Task: estimate the r²SCAN result for Fe4 H1 P2 Zr1 (Pmn2₁).
Answer: average volume per atom 11.4 Å3/atom

Q: What does r²SCAN give for EuPdGa2 (Cmcm)?
A: The average volume per atom is 20.3 Å3/atom.

Q: What does r2SCANh give for C3 Cu1 Hf1 N6 Na1 (P6₃)?
A: The net magnetic moment μ is 0.00 μB/atom.

Q: What does r²SCAN give for MgBeTe2 (I-42d)?
A: The average volume per atom is 27.8 Å3/atom.